According to PBEsol, the MoWTa(100) surface (Fmm2) (film thickness 6.4 Å) has a workfunction of 4.1 eV.